compound, symmetry, functional, result
Ag5Zn2Al5, C2/m, r2SCAN, plasma frequency ωp 5.81 eV; root-mean-square Fermi velocity 8.54 ×10⁵ m/s; ρλ 13.5 ×10⁻¹⁶ Ω m²; plasma frequency along the direction where it is lowest 5.09 eV; maximum plasma energy ħω_p 6.57 eV; resistivity–mean free path product along the best axis 11.4 ×10⁻¹⁶ Ω m²
Ba3Rh2In3, Cmcm, r2SCAN, plasma frequency ωp 2.53 eV; root-mean-square Fermi velocity 3.30 ×10⁵ m/s; ρλ 27.2 ×10⁻¹⁶ Ω m²; plasma frequency along the direction where it is lowest 1.66 eV; maximum plasma energy ħω_p 3.25 eV; resistivity–mean free path product along the best axis 17.0 ×10⁻¹⁶ Ω m²
Mg2Zr3Pd3, P63/mcm, r2SCAN, plasma frequency ωp 2.79 eV; root-mean-square Fermi velocity 2.26 ×10⁵ m/s; ρλ 15.9 ×10⁻¹⁶ Ω m²; plasma frequency along the direction where it is lowest 2.51 eV; maximum plasma energy ħω_p 3.29 eV; resistivity–mean free path product along the best axis 12.0 ×10⁻¹⁶ Ω m²
Mg4IrPtGe2, P-6m2, r2SCAN, plasma frequency ωp 4.42 eV; root-mean-square Fermi velocity 8.95 ×10⁵ m/s; ρλ 23.3 ×10⁻¹⁶ Ω m²; plasma frequency along the direction where it is lowest 0.67 eV; maximum plasma energy ħω_p 5.39 eV; resistivity–mean free path product along the best axis 15.7 ×10⁻¹⁶ Ω m²
MgRh2In, P4/mmm, r2SCAN, plasma frequency ωp 5.53 eV; root-mean-square Fermi velocity 7.36 ×10⁵ m/s; ρλ 12.6 ×10⁻¹⁶ Ω m²; plasma frequency along the direction where it is lowest 5.51 eV; maximum plasma energy ħω_p 5.57 eV; resistivity–mean free path product along the best axis 12.5 ×10⁻¹⁶ Ω m²
Y3RhPt2Zn2In, Amm2, r2SCAN, plasma frequency ωp 3.51 eV; root-mean-square Fermi velocity 3.57 ×10⁵ m/s; ρλ 15.3 ×10⁻¹⁶ Ω m²; plasma frequency along the direction where it is lowest 2.81 eV; maximum plasma energy ħω_p 4.29 eV; resistivity–mean free path product along the best axis 10.8 ×10⁻¹⁶ Ω m²
CaLaTeSe, R3m, r²SCAN+rVV10, plasma frequency ωp 3.46 eV; root-mean-square Fermi velocity 5.40 ×10⁵ m/s; ρλ 23.1 ×10⁻¹⁶ Ω m²; plasma frequency along the direction where it is lowest 3.03 eV; maximum plasma energy ħω_p 3.65 eV; resistivity–mean free path product along the best axis 21.0 ×10⁻¹⁶ Ω m²
Ti4Rh2N, Fd-3m, r2SCAN, plasma frequency ωp 1.80 eV; root-mean-square Fermi velocity 1.28 ×10⁵ m/s; ρλ 22.2 ×10⁻¹⁶ Ω m²
Y2Ni2Au, P4/mbm, r2SCAN, plasma frequency ωp 4.19 eV; root-mean-square Fermi velocity 4.18 ×10⁵ m/s; ρλ 12.6 ×10⁻¹⁶ Ω m²; plasma frequency along the direction where it is lowest 4.06 eV; maximum plasma energy ħω_p 4.44 eV; resistivity–mean free path product along the best axis 11.3 ×10⁻¹⁶ Ω m²
Y2CoZn, P4/mmm, r2SCAN, plasma frequency ωp 3.69 eV; root-mean-square Fermi velocity 4.45 ×10⁵ m/s; ρλ 16.7 ×10⁻¹⁶ Ω m²; plasma frequency along the direction where it is lowest 2.39 eV; maximum plasma energy ħω_p 4.19 eV; resistivity–mean free path product along the best axis 13.1 ×10⁻¹⁶ Ω m²
Nb4C2PS, P-6m2, r2SCAN, plasma frequency ωp 4.78 eV; root-mean-square Fermi velocity 5.72 ×10⁵ m/s; ρλ 13.3 ×10⁻¹⁶ Ω m²; plasma frequency along the direction where it is lowest 3.69 eV; maximum plasma energy ħω_p 5.23 eV; resistivity–mean free path product along the best axis 11.3 ×10⁻¹⁶ Ω m²
Ni2CuZn5, I4/mmm, r2SCAN, plasma frequency ωp 7.03 eV; root-mean-square Fermi velocity 7.86 ×10⁵ m/s; ρλ 8.10 ×10⁻¹⁶ Ω m²; plasma frequency along the direction where it is lowest 6.89 eV; maximum plasma energy ħω_p 7.31 eV; resistivity–mean free path product along the best axis 8.03 ×10⁻¹⁶ Ω m²